Simulation summary

SnCuSc in P63mc, hexagonal by PBE → volume 19 Å³ per atom
Li3MnSb2 in P42/nmc by r2SCAN → volume 21 Å³ per atom